DFT results

| Compound | Symmetry | Case | Method | Result |
|---|---|---|---|---|
| HfFeGa5 | P4/mmm, tetragonal | -2.4% uniaxial deformation along [100] | GGA-PBEsol | DOS within ~0.2 eV of EF 0.352 states/eV per atom; E_strained − E_unstrained 5.517 meV/atom; axial stress under uniaxial loading (tensile positive) -4.743 GPa |
| V2S3Te | P3m1 | on the lattice of Ge2S3Te | rVV10 | DOS within ~0.2 eV of EF 0.686 states/eV per atom; spin polarisation in the vicinity of the Fermi level 86.38 %; max. atomic spin moment ms 1.181 μ_B |